r²SCAN+rVV10 run on AgBSe3Zn [No. 9] finished: heat of formation = -0.3 eV atom⁻¹
r2SCAN run on Ba3IrO5 [No. 71] finished: heat of formation = -2.3 eV atom⁻¹
r2SCAN run on InLi4O2 [No. 164] finished: heat of formation = -1.6 eV atom⁻¹
r2SCAN run on Cs5InTe3 [P1] finished: heat of formation = -1.1 eV atom⁻¹
r²SCAN+rVV10 run on AlMoS5Zr [No. 29] finished: heat of formation = -1.2 eV atom⁻¹
r²SCAN+rVV10 run on FeS4Y2 [No. 166] finished: heat of formation = -1.7 eV atom⁻¹
r2SCAN run on AlBaInSi [No. 2] finished: heat of formation = -0.4 eV atom⁻¹
r2SCAN run on Al3Au4Mg [No. 146] finished: heat of formation = -0.4 eV atom⁻¹
rev-vdW-DF2 run on Lu2Pd3S6 [Im-3m] finished: heat of formation = -1.1 eV atom⁻¹
r2SCAN run on Fe2NbRh3 [No. 123] finished: heat of formation = -0.3 eV atom⁻¹
r2SCAN run on AgSiZr2 [No. 63] finished: heat of formation = -0.5 eV atom⁻¹
r²SCAN+U run on AlB2O6Y [No. 148] finished: heat of formation = -3.3 eV atom⁻¹
r2SCAN run on NbO6SrV [No. 33] finished: heat of formation = -3.0 eV atom⁻¹
r2SCAN run on AuBiCs2 [No. 63] finished: heat of formation = -0.6 eV atom⁻¹
r²SCAN+rVV10 run on Fe4Se5V [No. 85] finished: heat of formation = -0.5 eV atom⁻¹
r2SCAN run on NbO2F [Cc] finished: heat of formation = -3.0 eV atom⁻¹
r²SCAN+rVV10 run on AgCu3S8 [No. 148] finished: heat of formation = -0.2 eV atom⁻¹
r²SCAN+U run on BiMoO3 [No. 161] finished: heat of formation = -1.6 eV atom⁻¹
r2SCAN run on BaMn3S4 [No. 205] finished: heat of formation = -1.4 eV atom⁻¹
r2SCAN run on Hf2Cu7 [C2/m], no spin finished: heat of formation = -0.2 eV atom⁻¹
r2SCAN run on TiAu6 [Pnma] finished: heat of formation = -0.2 eV atom⁻¹
r²SCAN+U run on AuCrF3 [No. 2] finished: heat of formation = -2.4 eV atom⁻¹
r2SCAN run on AcFeHSi [No. 129] finished: heat of formation = -0.5 eV atom⁻¹
r2SCAN run on As3Ga4N [No. 215] finished: heat of formation = -0.3 eV atom⁻¹
r²SCAN+rVV10 run on dilanthanum tritelluride [No. 115], non-spin-polarized finished: heat of formation = -1.8 eV atom⁻¹ [experiment: La2Te3 (I-43d): formation enthalpy -724 kJ/mol (298 K)]
r²SCAN+rVV10 run on I-copper tungsten selenide finished: heat of formation = -0.4 eV atom⁻¹
r²SCAN+rVV10 run on YCu5S4 [P2/m] finished: heat of formation = -0.8 eV atom⁻¹
r2SCAN run on GeHf2N4 [No. 65] finished: heat of formation = -1.0 eV atom⁻¹
r²SCAN+rVV10 run on GaO6SbTi [No. 44] finished: heat of formation = -2.4 eV atom⁻¹
r2SCAN run on Si4TiV [No. 123] finished: heat of formation = -0.4 eV atom⁻¹
r²SCAN+rVV10 run on As3S6Sc [No. 143] finished: heat of formation = -0.6 eV atom⁻¹
r²SCAN+U run on MgMn2MoO6 [Pna21] finished: heat of formation = -2.2 eV atom⁻¹